compound, symmetry, theory, static dielectric constant
K3RbCl4F4, Amm2, PBEsol, 8.3